| crystal | symmetry | theory | result |
|---|---|---|---|
| Cu2NpI6 | C2/m | r2SCAN+U+rVV10 | magnetic moment 0.34 μ_B/atom |
| CaPtGa3 | I4mm | r2SCAN | unscreened plasma frequency 5.93 eV; RMS Fermi velocity 8.35 ×10⁵ m/s; λ × ρ0 12.2 ×10⁻¹⁶ Ω m²; lowest plasma frequency ωp 5.69 eV; highest plasma frequency ωp in any direction 6.05 eV; product of bulk resistivity and mean free path (ρ0λ) along the optimal axis 11.3 ×10⁻¹⁶ Ω m² |